With DFT (PBEsol), we obtain for C diffusion along the Σ7 (321)[-111] symmetric tilt grain boundary in bcc Mo (remark: the same calculation in r2SCAN missed its lab check) a ΔE for moving the solute from its most stable bulk Mo site to the segregation site (negative = downhill) of -1.84 eV. Calculations on H diffusion along the coincidence interface of Mo(110) with N-terminated TiN(111) (surface cell ratio 14:13, misorientation 0.8°, ε1 = 0.2% and ε2 = -2.7% in TiN) with r2SCAN meta-GGA (remark: this method missed its lab check; an idealized interface) yield a ΔE for moving the solute from its most stable bulk Mo site to the segregation site (negative = downhill) of -0.75 eV.